Simulation summary

Compound; Symmetry; Case; Method; WF [eV]
TiWO₄; P4̄2₁m; (001) slab, 11.6 Å film; DFT (PBE); 3.9